| crystal | space group | case | functional | result |
|---|---|---|---|---|
| NaAl4W3Re4O27 | Pc | - | r2SCAN | ⟨σ_abs⟩/V over the 400–700 nm band for a small sphere in H₂O 11.1 μm² per μm³ |
| PbBi₄Sb₄Se | I4, tetragonal | - | r²SCAN+rVV10 | ⟨σ_abs⟩/V over the 400–700 nm band for a small sphere in H₂O 6.2 μm² per μm³ |
| Cu₃₇Ga₉Si₆ | R3m, rhombohedral | wavelength: 633, thickness: 10 | PBEsol | ⟨σ_abs⟩/V over the 400–700 nm band for a small sphere in H₂O 13.4 μm² per μm³; ⟨σ_abs⟩/V over the 700–1350 nm band for a small sphere in H₂O 2.7 μm² per μm³; average interband ε_2 from 800 to 2500 nm 68.4 |
| HfSF | P2₁3, cubic | - | r2SCAN | ⟨σ_abs⟩/V over the 400–700 nm band for a small sphere in H₂O 7.7 μm² per μm³ |